compound; method; remark; result
Zr on Mo's site beside an adatom of H in free-standing monolayer 2H-MoSe2; HSE06; "the same atoms are lower as another defect; a lower bound, as the guest's own compounds aren't counted; not checked against measurements"; "formation energy when neutral (Mo-rich, with Zr from hcp Zr and H from H2 gas) -0.27 eV; formation energy when neutral (Se-rich, with Zr from hcp Zr and H from H2 gas) -2.58 eV"
Ca on W's site in free-standing monolayer 2H-WS2; r2SCAN+rVV10; not checked against measurements; formation energy when neutral (from fcc Ca and bcc W) 2.61 eV
Zn_Se point defect in suspended monolayer 2H-WSe2; HSE06; "a lower bound, as the guest's own compounds aren't counted; not checked against measurements"; "formation energy when neutral (W-rich, with Zn from hcp Zn) 2.62 eV; formation energy when neutral (Se-rich, with Zn from hcp Zn) 3.59 eV"
an adatom of Ta on free-standing monolayer 2H-MoS2; HSE06; "the same atoms are lower as another defect; not checked against measurements"; formation energy when neutral (from bcc Ta) 4.95 eV